DFT results

r2SCAN+D3(BJ) predicts that ordered Si<sub>0.5</sub>Ge<sub>0.5</sub>S (space group Cm, monoclinic) has a SiS–GeS mixing energy (Cmc21 endmembers as reference) of 10.05 meV atom⁻¹.